Computed values

Zr2FeZn3 (P63/mmc) | DFT (PBEsol) | incompressibility 125 GPa
Ni2PdIn4 (R-3m, rhombohedral) | r2SCAN meta-GGA | incompressibility 95 GPa
LiYbAu2P2 (P-3m1), on the lattice of LiYbCu2P2 | r2SCAN meta-GGA | incompressibility 168 GPa
Fe3Ir2Pt4Ni3 (P2/m) | PET-OMat-S (machine-learned potential) | incompressibility 119 GPa
MgCd2Sc6Al3 (C2/m, monoclinic), keeping the MgCd2Sc6In3 lattice | MACE-MPA-0 (machine-learned potential) | incompressibility 50 GPa
AlPSiS (P3m1) | HSE06+D3 | incompressibility 33 GPa
PdPtSi2 (Pmc2_1, orthorhombic) | r2SCAN meta-GGA | incompressibility 176 GPa
ordered Mg0.5Cd0.5Cl (C2/m, monoclinic) | optB86b-vdW | incompressibility 16 GPa
InGa3As2Sb2 (Pmm2, orthorhombic) | PET-OMat-S (machine-learned potential) | incompressibility 48 GPa
Mg3PN3 (P63/mmc), on the lattice of Mg3BN3 | DFT (PBEsol) | incompressibility 122 GPa
MgCdSeTe (R3m, rhombohedral) | DFT (PBEsol) | incompressibility 43 GPa
L21 CrNi2Al | DFT (PBEsol) (remark: doubtful: the cell is unstable against strain in DFT) | incompressibility 183 GPa
Cu12Zn3Sn (P4/mmm, tetragonal) | PET-OMAD-S (machine-learned potential) | incompressibility 132 GPa
CaSnTe2 (P4/mmm, tetragonal) | DFT (PBEsol) | incompressibility 44 GPa
InAt (Fm-3m, cubic) | r2SCAN meta-GGA | incompressibility 15 GPa
HfTi2C4 (Immm, orthorhombic) | MACE-MPA-0 (machine-learned potential) | incompressibility 286 GPa